| Crystal | Symmetry | Method | Remark | Magnetic moment [μB/atom] |
|---|---|---|---|---|
| Ti3P2SI | P3m1 | r2SCAN+D4 | the magnetic order is undecided | 0.00 |
| CuLiO2 | R-3m | r2SCAN meta-GGA | - | 0.00 |
| TiV2MoO10 | P21 | r2SCAN+rVV10 | - | 0.00 |
| HoP5 | P21/m | r2SCAN meta-GGA | 4f moments left out | 0.00 |